PBEsol+DMFT predicts that delta-chromium has a maximum long-time d-shell magnetic moment in the paramagnetic phase of 0.135 Bohr magnetons, a largest instantaneous d-electron local moment of 1.989 Bohr magnetons and a ratio of the quasiparticle effective mass to the band mass of 1.260.
DFT-r2SCAN gives N substituting for O (next to 2 Sc and 2 Y) in YSc2O4 in Cmcm (1 in 24) a substitution energy E_sub of 2.34 eV.
DFT-r2SCAN gives a Sr-for-Na substitution (SrNa) in NaHf2N3 in P-3m1 (1/4 substitution) a substitution energy E_sub of -0.40 eV.
DFT (LDA) gives Cd substituting for Sn in 4H-SnS2 in P63mc (1 in 18) a substitution energy E_sub of 1.84 eV.